Crystal	Case	Theory	Remark	Lattice constant along the shortest axis [Å]	Second-longest lattice constant [Å]	Length of the longest cell axis [Å]	Formula unit volume Vfu [Å³]	Maximum atomic displacement from ideal positions [Å]
anatase TiO2 supercell of 12 formula units containing 4 P substituted for Ti and 1 Ti vacancy	lowest arrangement found, stress-free, space group P1	r2SCAN+rVV10	not checked against measurements; the anatase cell is partly reconstructed	3.503	3.763	10.321	33.94	1.81